Computed values

At the SOGGA11 level, BeMg$_3$S$_4$ (I$\bar{4}$2m, #121) shows a theoretical electronic band gap of 3.3 eV.
According to DFT-PBEsol, GaPdZr$_2$ (P4/mmm, #123) has a formation enthalpy of -0.6 eV atom⁻¹.
According to DFT-HSE06, the (10-10) surface of YRh2Sn (P63/mmc) (7.7 Å film) has a theoretical electronic band gap of 0.0 eV.
At the DFT-PBEsol level, the (100) face of Pb$_4$STe$_3$ (C2/m, #12) (film thickness 21.8 Å) shows an EA of 4.5 eV.
At the vdW-DF-cx level, the (100) face of orthorhombic perovskite InO$_3$Y (film thickness 5.8 Å) shows an EA of 3.9 eV.
At the DFT-r2SCAN level, Mo substituting for V in Sr3MgV2O9 (P-3m1) (1 in 6) shows a net spin magnetic moment per cell of 1 Bohr magnetons and a maximum local spin moment of 0.226 Bohr magnetons.
At the DFT-PBEsol level, a neutral Al vacancy (V$_\text{Al}$) in AlMoPd$_6$ (P4/mmm, #123) (32-atom host supercell, chemical potentials taken from the elemental phases) shows a formation energy E$_f$ of 2.9 eV.
At the rMS-RPBEl level, the (10$\bar{1}$1) face of OSr (P6$_3$/mmc, #194) (film thickness 9.0 Å) (remark: doubtful: it includes the strain energy of another functional's geometry) shows an E$_{surf}$ of 0.9 J m-2.